DFT results

When gaseous O2CH⁻ (anion of: the neutral radical of the formato ligand) is calculated with ωB97M-V//ωB97X-D3(BJ), the ground-state spin multiplicity (2S + 1) is 1.

When gaseous BOF2⁻ (anion of: difluorooxoboron) is calculated with ωB97M-V//ωB97X-D3(BJ), the ground-state spin multiplicity (2S + 1) is 1.

We ran ωB97M-V//ωB97X-D3(BJ) on gaseous MoF3(NH2)⁺ (cation of: amidotrifluoromolybdenum) and found that its ground-state spin multiplicity (2S + 1) is 2.

We ran ωB97M-V//ωB97X-D3(BJ) on gaseous MoO2(OMe)⁻ (anion of: methoxodioxomolybdenum) and found that its ground-state spin multiplicity (2S + 1) is 1.